Simulation summary

Tb2ThNi2 [C2/m]
functional: DFT (r2SCAN)
D_calc: 9.50 g cm⁻³
E_hull (compound itself excluded from the hull): 11 meV/atom
Fermi-level density of states: 0.74 per eV per atom

rhombohedral BiAlO3 [R3c]
functional: hybrid DFT (HSE06)
calculated VBM–CBM gap: 4.22 eV

+0.39%-strained GaP with magnesium doping of 1×10¹³ cm⁻³
functional: effective-mass theory with HSE06 parameters
root-mean-square radius √⟨r²⟩: 2.48 nm

Sr3YScO6 [R-3c]
functional: DFT (r2SCAN)
E_hull (compound itself excluded from the hull): 29 meV/atom